Calculated properties

optB88-vdW//r2SCAN+rVV10 run on TiN(111), with a full layer of O in the places of the next N, and H on one O in three, bis(ethylbenzene)molybdenum adsorbed, 1.62 nm² cell (remark: not checked against measurements) finished: molecular adsorption energy, E(surface + molecule) − E(surface) − E(molecule) = -1.51 eV
r2SCAN+rVV10 run on Si(110), with one H on each top Si atom, reaction Ru(tmm)(CO)3 → Ru(tmm)(CO)2* + CO (Ru(tmm)(CO)3 = tricarbonyl(trimethylenemethane)ruthenium), 1.25 nm² cell finished: Ru–C separation at the saddle point for the bond that breaks = 2.85 Å, lower limit on the imaginary-mode wavenumber at the TS = 93 cm^-1, zero-point correction to the activation energy measured from the separated reactants = -0.06 eV
r2SCAN+rVV10 run on hydroxylated w-ZnO(0001) with 5.6 bridging OH nm⁻², reaction O-[C3H9Si]* + Hf(NMe2)4 → O-Hf(NMe2)3* + [C3H9Si]NMe2 (Hf(NMe2)4 = tetrakis(dimethylamido)hafnium) at a full inhibitor layer of (dimethylamino)trimethylsilane (bound by SiMe3(NMe2) + H* → SiC3H9* + C2H7N; 2.8 per nm²), less one molecule per cell,, surface cell area 1.44 nm² (remark: not checked against measurements; an unconfirmed saddle; the polar slab has an unscreened field) finished: transition-state energy referenced to the reactants at infinite separation = -0.47 eV, activation energy from the adsorbed state = 1.47 eV
transition-state theory on rev-vdW-DF2//r2SCAN+rVV10 run on amorphous WO3 with 4.1 OH/nm² (model of the native oxide on W), reaction O-H* + HfCl4 → O-HfCl3* + HCl at a full inhibitor layer of butylphosphonic acid (bound by BuPO3H2 + OH* → PC4H10O3* + H2O; 1.4 per nm²), less one molecule per cell,, 1.46 nm² supercell, gas pressure 10 Pa (remark: not checked against measurements; one patch of a glass that a learned potential made; with estimated vibrations) finished: log10(net TOF / s⁻¹) at 150 °C, without competing reactions = 4.0, log10(net TOF / s⁻¹) at 250 °C, without competing reactions = 3.5, log10(net TOF / s⁻¹) at 350 °C, without competing reactions = 3.0
optB88-vdW//r2SCAN+rVV10 run on bare Ru(10-10) slab, reaction Ru(EtCp)2 → C14H17Ru* + H* (by C-H scission; Ru(EtCp)2 = bis(ethylcyclopentadienyl)ruthenium), surface cell area 0.92 nm² (remark: r2SCAN+rVV10 missed its lab check on barriers; crowded by its periodic images; its electronic state is in doubt; r2SCAN+rVV10's magnetism here may be an artefact) finished: transition-state energy referenced to the reactants at infinite separation = -3.14 eV
transition-state theory on r2SCAN+rVV10 run on amorphous MoO3 with 4.1 OH per nm² (a model of molybdenum's native oxide), carrying the product of O-H* + MoO2(acac)2 → O-MoO2(acac)* + Hacac, H2 adsorbed, 1.46 nm² cell (remark: not checked against measurements; one patch of a glass that a learned potential made; the precursor's own reaction is doubtful) finished: log10 of the attempt frequency for molecular desorption in s⁻¹ at 250 °C = 12.3, 150 °C rate constant for desorption as the intact molecule, as log10(k/s⁻¹) = 12.3, 250 °C rate constant for desorption as the intact molecule, as log10(k/s⁻¹) = 12.3, 350 °C rate constant for desorption as the intact molecule, as log10(k/s⁻¹) = 12.3, 450 °C rate constant for desorption as the intact molecule, as log10(k/s⁻¹) = 12.3
transition-state theory on r2SCAN+rVV10 run on amorphous HfO2 with 6.7 OH/nm², reaction O-[C3H9Si]* + InCp → O-In* + [C3H9Si]C5H5 (InCp = (cyclopentadienyl)indium) at a full inhibitor layer of (dimethylamino)trimethylsilane (bound by SiMe3(NMe2) + H* → SiC3H9* + C2H7N; 2.5 per nm²), 1.19 nm² supercell, gas pressure 10 Pa (remark: not checked against measurements; a higher saddle may lie on the way; from a constrained structure, not a true saddle; one patch of a glass that a learned potential made; with estimated vibrations) finished: log10 of the attempt frequency for reaction from the adsorbed state in s⁻¹ at 250 °C = 12.5, log10 of the forward rate constant from the adsorbed state (s⁻¹) at 250 °C = -13.0
optB88-vdW//r2SCAN+rVV10 run on bare W(110) slab, reaction MoCl5 → MoCl4* + Cl* at a full inhibitor layer of octylphosphonic acid (bound by OctPO3H2 → PC8H18O3* + ½ H2; 5.4 per nm²), less one molecule per cell,, surface cell area 1.48 nm² (remark: not checked against measurements; includes a rearrangement of the surface; other bonds change too; the inhibitors move aside, over an unknown barrier; the reference layer relaxed to a lower form) finished: reaction energy to the adsorbed products, relative to the separated reactants = -2.95 eV
transition-state theory on optB88-vdW//r2SCAN+rVV10 run on clean distorted cubic-phase TaN(100), reaction Ru(EtCp)(dmpd) → Ru(EtCp)* + dmpd* (Ru(EtCp)(dmpd) = (2,4-dimethylpentadienyl)(ethylcyclopentadienyl)ruthenium), 1.54 nm² supercell, gas pressure 10 Pa (remark: r2SCAN+rVV10 missed its lab check on sticking probabilities; a higher saddle may lie on the way; a structure isn't fully relaxed; an unconfirmed saddle; crowded by its periodic images; its electronic state is in doubt; the adsorbed molecule has a nearly broken bond; the ideal slab's distortion is peculiar to this cell; with estimated vibrations) finished: log10 of the forward rate constant from the adsorbed state (s⁻¹) at 250 °C = -4.2
r2SCAN+rVV10 run on bare Mo(110) slab, MoO2Cl2 adsorbed on a full inhibitor layer of acetic acid (bound by AcOH → C2H3O* + O* + ½ H2; 3.9 per nm²), less one molecule per cell,, surface cell area 1.54 nm² finished: closest-contact distance r_min from adsorbate Mo to surface Mo = 2.80 Å
transition-state theory on optB88-vdW//r2SCAN+rVV10 run on Cu(100) carrying one Cl per two surface atoms in fourfold hollows, c(2×2) ordered, reaction Ru(tmm)(CO)3 → C7H5O3Ru* + H* (by C-H scission, on the surface's metal atoms; Ru(tmm)(CO)3 = tricarbonyl(trimethylenemethane)ruthenium), 1.01 nm² supercell, gas pressure 10 Pa (remark: r2SCAN+rVV10 missed its lab check on sticking probabilities; a higher saddle may lie on the way; assumes that the H is carried off; with estimated vibrations) finished: log10(net TOF / s⁻¹) at 150 °C, without competing reactions = -24.0, log10(net TOF / s⁻¹) at 250 °C, without competing reactions = -19.6, log10(net TOF / s⁻¹) at 350 °C, without competing reactions = -16.5, log10(net TOF / s⁻¹) at 450 °C, without competing reactions = -14.3
optB88-vdW//r2SCAN+rVV10 run on model Ru native oxide: disordered RuO2 overlayer on Ru(0001), 3.8 OH per nm², tetrakis(dimethylamido)hafnium adsorbed on a full inhibitor layer of aniline (bound by aniline + OH* → C6H6N* + H2O; 3.8 per nm²), surface cell area 1.57 nm² (remark: not checked against measurements; its electronic state is in doubt; one patch of a glass that a learned potential made) finished: molecular adsorption energy, E(surface + molecule) − E(surface) − E(molecule) = -0.91 eV
transition-state theory on optB88-vdW//r2SCAN+rVV10 run on amorphous Al2O3 with 7.2 OH/nm², reaction [C7H5O2]* + MoCl5 → Cl* + [C7H5O2]MoCl4* at a full inhibitor layer of benzoic acid (bound by PhCOOH + OH* → C7H5O2* + H2O; 4.5 per nm²), 1.11 nm² supercell, gas pressure 10 Pa (remark: not checked against measurements; from a constrained structure, not a true saddle; one patch of a glass that a learned potential made; the slab has a lower form; with estimated vibrations) finished: Arrhenius activation energy for reaction from the adsorbed state (400 °C) = 3.91 eV, log10 of the forward rate constant from the adsorbed state (s⁻¹) at 400 °C = -18.9, lg of the reactive collision probability at the surface at 400 °C = -31.4
transition-state theory on r2SCAN+rVV10 run on OH/H-terminated Si0.5Ge0.5(100) (Si-OH and Ge-H on every dimer, alternating from side to side along the row), MoOCl4 adsorbed, surface cell area 1.22 nm² (remark: not checked against measurements; an electron probably moves on adsorption; one random arrangement of the alloy) finished: Arrhenius activation energy of molecular desorption at 250 °C = 1.69 eV, log10 of the attempt frequency for molecular desorption in s⁻¹ at 250 °C = 16.6, 150 °C rate constant for desorption as the intact molecule, as log10(k/s⁻¹) = -3.5, 250 °C rate constant for desorption as the intact molecule, as log10(k/s⁻¹) = 0.3, 350 °C rate constant for desorption as the intact molecule, as log10(k/s⁻¹) = 2.9, 450 °C rate constant for desorption as the intact molecule, as log10(k/s⁻¹) = 4.8
transition-state theory on rev-vdW-DF2//r2SCAN+rVV10 run on a-Si3N4 with 4.3 F/nm² and 4.3 NH/nm², reaction N-H* + Ru(PhEt)(Et-chd) → N-Ru(PhEt)(Et-chd·H)* (Ru(PhEt)(Et-chd) = (1-ethyl-1,4-cyclohexadiene)(ethylbenzene)ruthenium), 1.16 nm² supercell, gas pressure 10 Pa (remark: this method missed its lab check on sticking probabilities; a lower path may exist; crowded by its periodic images; its edge-sharing tetrahedra may be unusually reactive; one patch of a glass that a learned potential made; the path runs on past a lower product; the product can fall back, so it assumes a further step that takes 1 s; the saddle may be that of another motion; the slab has a lower form; with estimated vibrations) finished: log10(net TOF / s⁻¹) at 150 °C, without competing reactions = -21.8, log10(net TOF / s⁻¹) at 250 °C, without competing reactions = -20.6, log10(net TOF / s⁻¹) at 350 °C, without competing reactions = -19.8, log10(net TOF / s⁻¹) at 450 °C, without competing reactions = -19.3
rev-vdW-DF2//r2SCAN+rVV10 run on bare Co(0001) slab, reaction [C4H7O]* + Hf(NMe2)4 → NMe2* + [C4H7O]Hf(NMe2)3* (Hf(NMe2)4 = tetrakis(dimethylamido)hafnium) at a full inhibitor layer of butanal (bound by butanal → C4H7O* + ½ H2; 6.1 per nm²), surface cell area 1.47 nm² (remark: not checked against measurements; from a constrained structure, not a true saddle) finished: transition-state energy referenced to the reactants at infinite separation = 6.67 eV, activation energy from the adsorbed state = 7.18 eV
optB88-vdW//r2SCAN+rVV10 run on bare NiAl(110), reaction Hf(MeCp)2Me(OMe) → Hf(MeCp)2(OMe)* + Me* (Hf(MeCp)2Me(OMe) = methoxo(methyl)bis(methylcyclopentadienyl)hafnium), 0.92 nm² cell (remark: r2SCAN+rVV10 missed its lab check on barriers) finished: activation energy from the adsorbed state = 1.42 eV, transition-state energy referenced to the reactants at infinite separation = 0.14 eV
HSE06-D3(BJ)//r2SCAN+rVV10 run on amorphous SiO2 with 4.1 OH/nm², reaction [C6H5O3P]H* + MoO2Cl2 → [C6H5O3P]MoO2Cl* + HCl at a full inhibitor layer of phenylphosphonic acid (bound by PhPO3H2 + OH* → PC6H6O3* + H2O; 3.4 per nm²), surface cell area 1.45 nm² (remark: not checked against measurements; one patch of a glass that a learned potential made; the slab has a lower form) finished: transition-state energy referenced to the reactants at infinite separation = 0.05 eV, activation energy from the adsorbed state = 1.27 eV, ΔE_rxn (separated reactants → separated products) = -0.39 eV
rev-vdW-DF2//r2SCAN+rVV10 run on bare W-terminated (0001) surface of WC, reaction Hf(NEtMe)4 → Hf(NEtMe)3* + NEtMe* (Hf(NEtMe)4 = tetrakis(ethylmethylamido)hafnium), surface cell area 0.88 nm² (remark: r2SCAN+rVV10 missed its lab check on barriers; crowded by its periodic images) finished: transition-state energy referenced to the reactants at infinite separation = -2.67 eV